Formula, Space group, Method, Result
Er5Pt2Bi, I4/mcm, r²SCAN, imaginary part of the interband dielectric function at 0.5 eV 73; imaginary part of the interband dielectric function at 0.75 eV 38; imaginary part of the interband dielectric function at 1 eV 32; imaginary part of the interband dielectric function at 1.25 eV 24; imaginary part of the interband dielectric function at 1.5 eV 23; imaginary part of the interband dielectric function at 2 eV 13
Sn3Se2S, P-3m1, r2SCAN+rVV10, imaginary part of the interband dielectric function at 0.5 eV 20; imaginary part of the interband dielectric function at 0.75 eV 17; imaginary part of the interband dielectric function at 1 eV 19; imaginary part of the interband dielectric function at 1.25 eV 23; imaginary part of the interband dielectric function at 1.5 eV 26; imaginary part of the interband dielectric function at 2 eV 38
Ir3ZrCa2, P6_3/mmc, r²SCAN, unscreened Drude plasma energy 3.75 eV; minimum unscreened ħω_p over polarizations 3.66 eV; lowest-energy plasmon 12.31 eV; plasmonic quality factor −ε_1/ε_2 at 633 nm 0.05; solar absorptance at zero transmittance 43 %; daylight transmittance of a 10 nm film 25 %
GaZnF5, Immm, r2SCAN shifted to the HSE06 gap, refractive index n along [100] at λ = 589 nm 1.46; refractive index for 589 nm light polarised parallel to the b-axis 1.45; refractive index for 589 nm light polarised parallel to the c-axis 1.46
InCs3Sb2, Ibam, r2SCAN+rVV10, principal component of the electric field gradient at the indium site 0.35 ×10²¹ V/m²; indium electric field gradient (EFG) asymmetry parameter 0.07; unsigned quadrupole coupling constant (QCC) of In 6.47 MHz; highest In NQR frequency 1.08 MHz; principal component of the electric field gradient at the antimony site -26.3 ×10²¹ V/m²; antimony electric field gradient (EFG) asymmetry parameter 0.20
CmAtO5, C2/c, r²SCAN, principal component of the electric field gradient at the astatine site 45.0 ×10²¹ V/m²; astatine electric field gradient (EFG) asymmetry parameter 0.27
GaCu2Ba, P6_3/mmc, r²SCAN, average Bader volume per Ba atom 30.5 Å3; average Bader volume per Cu atom 18.5 Å3; average Bader volume per Ga atom 22.3 Å3
AgPt4La2P3, P-4m2, r²SCAN, shortest Pt–P distance 2.30 Å; shortest Pt–Ag distance 2.63 Å; shortest La–Pt distance 3.21 Å
MnPd15Zn4, P4/mmm, r²SCAN, Mn 3d partial density of states at the Fermi level per eV per Mn atom 0.24; Pd 4d partial density of states at the Fermi level per eV per Pd atom 1.07; Zn 3d partial density of states at the Fermi level per eV per Zn atom 0.016
Ru12La2P7, P-6, r²SCAN, imaginary part of the interband dielectric function at 3 eV 18; imaginary part of the interband dielectric function at 5 eV 9.9
SnCuLaSeS2, Cmcm, r2SCAN shifted to the HSE06 gap, refractive index in the long-wavelength limit 2.98; optical permittivity ε_opt 8.87; refractive index at 589 nm 3.46; optical birefringence (λ → ∞) 0.335; double refraction for 589 nm light 0.571; optical absorption edge at 1 μm⁻¹ (direct transitions only) 2.21 eV
Tl4Zn3F10, I4/mmm, r2SCAN shifted to the HSE06 gap, refractive index for 589 nm light polarised normal to the c axis 1.89; refractive index for 589 nm light polarised parallel to the c-axis 1.88
Mg3Cs2GeAs4, C222, r2SCAN+rVV10, electron effective mass along a 0.31 m_0; effective mass of electrons along the crystallographic c axis 0.34 m_0; effective electron mass in the b direction 3.0 m_0
SnRbSe2S, P-1, HSE, "computed min. direct gap 2.20 eV; bandgap calculated with spin–orbit coupling (SOC) 1.77 eV; computed direct gap E_g,dir with spin-orbit coupling included 2.19 eV"
C30H22, P-1, r2SCAN+SOC, r2SCAN band gap with spin-orbit coupling 3.31 eV
Y8P4S3, C2/m, r²SCAN, reflection dip wavelength λ_dip 570 nm; reflectance at the local minimum of the reflection spectrum 16 %
SnInNb6, Amm2, r²SCAN, DOS at E_F with SOC 0.73 per eV per atom
NiCaAs2O7, P2_1/c, HSE, max abs(m) in Ni atomic spheres 1.71 μB
Ru2MoV, P4/mmm, r²SCAN, average volume per atom 14.0 Å3/atom
AlRu3Sc4, R-3m, r²SCAN, Sc 3d partial density of states at the Fermi level per eV per Sc atom 0.47; Ru 4d partial density of states at the Fermi level per eV per Ru atom 0.28; Al 3p partial density of states at the Fermi level per eV per Al atom 0.38
C33H34BLiN2O6, P1, r2SCAN+rVV10, electron DOS mass m_de 10 m_0; effective density of states in the conduction band at 300 K 7.9e+20 per cm³; E_CB2 − E_CB1 0.46 eV; effective mass (holes) 13 m_0; valence-band density-of-states effective mass 8.0 m_0; 300 K effective density of valence-band states N_V 5.6e+20 per cm³
WCr4, I4/m, r²SCAN, shear modulus 122 GPa; Young's modulus of elasticity 285 GPa; negative ratio of transverse to axial strain 0.16; volumetric mass density 9.75 g/cc; bulk modulus 141 GPa; universal anisotropy factor A_U 0.23
GaNi4P, Pmc2_1, r²SCAN, Ni 3d partial density of states at the Fermi level per eV per Ni atom 0.28; Ga 4s partial density of states at the Fermi level per eV per Ga atom 0.047; Ga 4p partial density of states at the Fermi level per eV per Ga atom 0.17; P 3p partial density of states at the Fermi level per eV per P atom 0.25
CuRu5Si4, P4/mmm, r²SCAN, shear modulus 101 GPa; Young's modulus of elasticity 269 GPa; negative ratio of transverse to axial strain 0.33; volumetric mass density 9.09 g/cc; bulk modulus 256 GPa; universal anisotropy factor A_U 0.43